Simulation summary

MgMnW2O8 (P2), 1 + 1 superlattice / GGA-PBEsol (remark: not the ground state) / atomic volume 11.0 A^3/atom